Simulation summary

According to PBEsol, Sc2GaF9 (P-3m1) has a shear modulus (Hill average) of 46.29 GPa, a Young's modulus (Hill average) of 120.9 GPa, a highest zone-centre vibration of the computed cell of 665.7 cm⁻¹, an energy of mixing from ScF3 and GaF3 in the Pm-3m structure of -10.45 meV/atom, a Poisson's ratio (Hill average) of 0.306 and a longitudinal speed of sound in a polycrystal of 7.441 km/s. According to PET-MAD-S 1.6 (machine-learned potential), WMoP2Sb2 (Cm) has a shear modulus (Hill average) of 98.25 GPa, a Young's modulus (Hill average) of 238.7 GPa and a Poisson's ratio (Hill average) of 0.215. At the PET-OMat-S (machine-learned potential) level, MgSc5Cu6 (Immm) shows a shear modulus (Hill average) of 35.38 GPa, a Young's modulus (Hill average) of 92.72 GPa, a Poisson's ratio (Hill average) of 0.310, a longitudinal speed of sound in a polycrystal of 5.003 km/s, a transverse speed of sound in a polycrystal of 2.623 km/s and an elastic Debye temperature of 339.9 K. At the MACE-MPA-0+D3(BJ) (machine-learned potential) level, InGa3Al2P6 (Pmm2) shows a shear modulus (Hill average) of 39.90 GPa, a Young's modulus (Hill average) of 104.0 GPa, a Poisson's ratio (Hill average) of 0.303 and a Vickers hardness (empirical estimate) of 6.025 GPa. According to Stillinger-Weber (force field), HgZnSe2 (Pmn21) has a shear modulus (Hill average) of 22.98 GPa, a Young's modulus (Hill average) of 61.01 GPa, a Poisson's ratio (Hill average) of 0.328, a longitudinal speed of sound in a polycrystal of 3.591 km/s, a transverse speed of sound in a polycrystal of 1.818 km/s and an elastic Debye temperature of 206.6 K. According to PET-OMAD-S (machine-learned potential), Y6Cu6InGe2 (C2/m) has a shear modulus (Hill average) of 31.57 GPa, a Young's modulus (Hill average) of 83.38 GPa, a highest zone-centre vibration of the computed cell of 208.7 cm⁻¹, an energy of mixing from Y2Cu2Ge and Y2Cu2In in the Cmmm structure of 5.295 meV/atom, a Poisson's ratio (Hill average) of 0.321 and a longitudinal speed of sound in a polycrystal of 4.223 km/s. According to HSE06, K3AgAu2As2 (C2/m) has a shear modulus (Hill average) of 9.61 GPa, a Young's modulus (Hill average) of 25.39 GPa, an energy of mixing from K3Au3As2 and K3Ag3As2 in the R-3m structure of -7.325 meV/atom, a Poisson's ratio (Hill average) of 0.321, a longitudinal speed of sound in a polycrystal of 2.549 km/s and a transverse speed of sound in a polycrystal of 1.308 km/s. According to PET-OMat-S (machine-learned potential), FeCo5Ni6 (Immm) has a shear modulus (Hill average) of 91.10 GPa, a Young's modulus (Hill average) of 236.0 GPa, a highest zone-centre vibration of the computed cell of 267.1 cm⁻¹, a Poisson's ratio (Hill average) of 0.295, a longitudinal speed of sound in a polycrystal of 5.927 km/s and a transverse speed of sound in a polycrystal of 3.195 km/s. According to MACE-MPA-0 (machine-learned potential), RhPt4 (I4/m) has a shear modulus (Hill average) of 68.71 GPa, a Young's modulus (Hill average) of 188.6 GPa, an elastic constant C11 of 324.1 GPa, an elastic constant C12 of 199.6 GPa, an elastic constant C13 of 215.8 GPa and an elastic constant C33 of 311.4 GPa. At the PET-OMAD-S (machine-learned potential) level, In5N2As2Sb (R3m) shows a shear modulus (Hill average) of 21.31 GPa, a Young's modulus (Hill average) of 57.53 GPa, an elastic constant C11 of 90.71 GPa, an elastic constant C12 of 48.32 GPa, an elastic constant C13 of 43.82 GPa and an elastic constant C33 of 126.9 GPa. According to MACE-MPA-0+D3(BJ) (machine-learned potential), Hg2ZnO3 (Cmc21) has a shear modulus (Hill average) of 15.95 GPa, a Young's modulus (Hill average) of 45.54 GPa, a Poisson's ratio (Hill average) of 0.428, a longitudinal speed of sound in a polycrystal of 3.762 km/s, a transverse speed of sound in a polycrystal of 1.336 km/s and an elastic Debye temperature of 179.6 K. At the MACE-MPA-0 (machine-learned potential) level, VPdAu (I4mm) shows a shear modulus (Hill average) of 51.56 GPa, a Young's modulus (Hill average) of 137.6 GPa, an elastic constant C11 of 211.7 GPa, an elastic constant C12 of 90.19 GPa, an elastic constant C13 of 114.7 GPa and an elastic constant C33 of 179.5 GPa. According to EAM (force field), Co3PtNi2 (C2/m) has a shear modulus (Hill average) of 60.88 GPa, a Young's modulus (Hill average) of 164.5 GPa, a Poisson's ratio (Hill average) of 0.351, a longitudinal speed of sound in a polycrystal of 4.741 km/s, a transverse speed of sound in a polycrystal of 2.272 km/s and an elastic Debye temperature of 337.1 K. At the MACE-MPA-0 (machine-learned potential) level, MgAlGaHfO6 (R3) shows a shear modulus (Hill average) of 80.20 GPa, a Young's modulus (Hill average) of 206.8 GPa, an elastic constant C11 of 313.8 GPa, an elastic constant C12 of 135.4 GPa, an elastic constant C13 of 84.93 GPa and an elastic constant C33 of 254.1 GPa. According to PET-MAD-S 1.6 (machine-learned potential), Sc4CSeS2 (Cmmm) has a shear modulus (Hill average) of 71.00 GPa, a Young's modulus (Hill average) of 171.9 GPa, a highest zone-centre vibration of the computed cell of 461.6 cm⁻¹, an energy of mixing from Sc4CSe3 and Sc4CS3 in the Cmmm structure of -26.75 meV/atom, a Poisson's ratio (Hill average) of 0.210 and a longitudinal speed of sound in a polycrystal of 6.901 km/s. At the PET-MAD-S 1.6 (machine-learned potential) level, Nb10MoW (C2/m) shows a shear modulus (Hill average) of 23.18 GPa, a Young's modulus (Hill average) of 65.42 GPa, a highest zone-centre vibration of the computed cell of 198.6 cm⁻¹, an energy of mixing from Nb5Mo and Nb5W in the P-3m1 structure of 0.839 meV/atom, a Poisson's ratio (Hill average) of 0.411 and a longitudinal speed of sound in a polycrystal of 4.035 km/s. According to PET-OMat-S (machine-learned potential), Pt7Ag6 (R-3m) has a shear modulus (Hill average) of 32.62 GPa, a Young's modulus (Hill average) of 90.89 GPa, an elastic constant C11 of 211.2 GPa, an elastic constant C12 of 121.4 GPa, an elastic constant C13 of 94.60 GPa and an elastic constant C33 of 230.3 GPa. According to PET-OMAD-S (machine-learned potential), Rb2KCu3P2 (R-3m) has a shear modulus (Hill average) of 7.36 GPa, a Young's modulus (Hill average) of 20.10 GPa, an elastic constant C11 of 37.21 GPa, an elastic constant C12 of 11.96 GPa, an elastic constant C13 of 20.73 GPa and an elastic constant C33 of 50.70 GPa. According to PET-OMat-S (machine-learned potential), Nb2Sn3 (Cmce) has a shear modulus (Hill average) of 48.29 GPa, a Young's modulus (Hill average) of 125.8 GPa, a Poisson's ratio (Hill average) of 0.303, a longitudinal speed of sound in a polycrystal of 4.553 km/s, a transverse speed of sound in a polycrystal of 2.421 km/s and an elastic Debye temperature of 288.1 K. According to r²SCAN, ZnAlGaSeTe3 (P1) has a shear modulus (Hill average) of 22.94 GPa, a Young's modulus (Hill average) of 57.02 GPa, a highest zone-centre vibration of the computed cell of 337.9 cm⁻¹, an energy of mixing from ZnAl2SeTe3 and ZnGa2SeTe3 in the P1 structure of 0.706 meV/atom, a Poisson's ratio (Hill average) of 0.243 and a longitudinal speed of sound in a polycrystal of 3.645 km/s. According to PET-OMat-S (machine-learned potential), MgZn3C4N8 (C2) has a shear modulus (Hill average) of 20.34 GPa, a Young's modulus (Hill average) of 55.40 GPa, a highest zone-centre vibration of the computed cell of 2111 cm⁻¹, an energy of mixing from ZnCN2 and MgCN2 in the I-42d structure of 0.836 meV/atom, a Poisson's ratio (Hill average) of 0.362 and a longitudinal speed of sound in a polycrystal of 5.732 km/s. At the MACE-MPA-0+D3(BJ) (machine-learned potential) level, Sr2TaNbN2O4 (I4) shows a shear modulus (Hill average) of 93.18 GPa, a Young's modulus (Hill average) of 233.6 GPa, a highest zone-centre vibration of the computed cell of 904.6 cm⁻¹, an energy of mixing from SrNbNO2 and SrTaNO2 in the I4cm structure of 2.439 meV/atom, a Poisson's ratio (Hill average) of 0.253 and a longitudinal speed of sound in a polycrystal of 6.469 km/s. According to MACE-MPA-0 (machine-learned potential), Nb6Ta3Mo2Ti (Immm) has a shear modulus (Hill average) of 25.60 GPa, a Young's modulus (Hill average) of 73.39 GPa, a highest zone-centre vibration of the computed cell of 204.9 cm⁻¹, an energy of mixing from Nb6Mo5Ti and Nb6Ta5Ti in the Immm structure of 12.68 meV/atom, a Poisson's ratio (Hill average) of 0.434 and a longitudinal speed of sound in a polycrystal of 4.554 km/s. At the MACE-MPA-0 (machine-learned potential) level, La2Co7PtSi2 (C2/m) shows a shear modulus (Hill average) of 50.60 GPa, a Young's modulus (Hill average) of 134.6 GPa, a highest zone-centre vibration of the computed cell of 354.6 cm⁻¹, an energy of mixing from LaPt4Si and LaCo4Si in the Cmmm structure of -35.09 meV/atom, a Poisson's ratio (Hill average) of 0.330 and a longitudinal speed of sound in a polycrystal of 4.768 km/s. According to MACE-MPA-0 (machine-learned potential), MnIr3Al2 (P-3m1) has a shear modulus (Hill average) of 97.46 GPa, a Young's modulus (Hill average) of 259.3 GPa, an elastic constant C11 of 413.2 GPa, an elastic constant C12 of 194.9 GPa, an elastic constant C13 of 157.3 GPa and an elastic constant C33 of 448.1 GPa. At the PET-OMat-S (machine-learned potential) level, Sc4Hf4Co3IrCu4 (P-43m) shows a shear modulus (Hill average) of 45.22 GPa, a Young's modulus (Hill average) of 121.2 GPa, a highest zone-centre vibration of the computed cell of 255.2 cm⁻¹, an energy of mixing from ScHfIrCu and ScHfCoCu in the F-43m structure of 1.897 meV/atom, a Poisson's ratio (Hill average) of 0.340 and a longitudinal speed of sound in a polycrystal of 4.415 km/s. According to PET-OMat-S (machine-learned potential), NaAg2PS4 (I-42m) has a shear modulus (Hill average) of 15.30 GPa, a Young's modulus (Hill average) of 40.89 GPa, an elastic constant C11 of 65.46 GPa, an elastic constant C12 of 34.33 GPa, an elastic constant C13 of 33.02 GPa and an elastic constant C33 of 48.12 GPa. At the MACE-MPA-0 (machine-learned potential) level, Nb6CuAsP (P-6) (remark: doubtful: the cell is unstable against strain in DFT) shows a shear modulus (Hill average) of 56.24 GPa, a Young's modulus (Hill average) of 153.1 GPa, a Poisson's ratio (Hill average) of 0.361, a longitudinal speed of sound in a polycrystal of 5.598 km/s, a transverse speed of sound in a polycrystal of 2.610 km/s and an elastic Debye temperature of 345.5 K. According to MACE-MPA-0 (machine-learned potential), Hf2Ti2C3N (R-3m) has a shear modulus (Hill average) of 183.8 GPa, a Young's modulus (Hill average) of 447.9 GPa, an elastic constant C11 of 514.2 GPa, an elastic constant C12 of 141.0 GPa, an elastic constant C13 of 146.0 GPa and an elastic constant C33 of 492.2 GPa. According to SevenNet-l3i5 (machine-learned potential), RuAg6IrPd (Imm2) has a shear modulus (Hill average) of 27.83 GPa, a Young's modulus (Hill average) of 77.38 GPa, a highest zone-centre vibration of the computed cell of 193.2 cm⁻¹, an energy of mixing from RuAg6Pd2 and RuAg6Ir2 in the Immm structure of -20.11 meV/atom, a Poisson's ratio (Hill average) of 0.390 and a longitudinal speed of sound in a polycrystal of 3.715 km/s. According to MACE-MPA-0 (machine-learned potential), RbNiInCl6 (P312) has a shear modulus (Hill average) of 8.35 GPa, a Young's modulus (Hill average) of 21.40 GPa, an elastic constant C11 of 41.63 GPa, an elastic constant C12 of 16.59 GPa, an elastic constant C13 of 8.60 GPa and an elastic constant C33 of 16.15 GPa. According to MACE-MPA-0 (machine-learned potential), Pd2Pt2Ni4SiGe3 (Pm) has a shear modulus (Hill average) of 31.88 GPa, a Young's modulus (Hill average) of 89.78 GPa, a highest zone-centre vibration of the computed cell of 392.8 cm⁻¹, an energy of mixing from PdPtNi2Ge2 and PdPtNi2Si2 in the P21/m structure of -1.481 meV/atom, a Poisson's ratio (Hill average) of 0.408 and a longitudinal speed of sound in a polycrystal of 4.321 km/s.